{"formula": "TiTa₂Nb₂C₄", "sg": "Cm, monoclinic", "xc": "OFR2", "remark": "doubtful: it includes the strain energy of another functional's geometry", "energy relative to the composition-weighted average of TiNb₄C₄ and TiTa₄C₄ in their I4/m forms [meV/atom]": -2.409}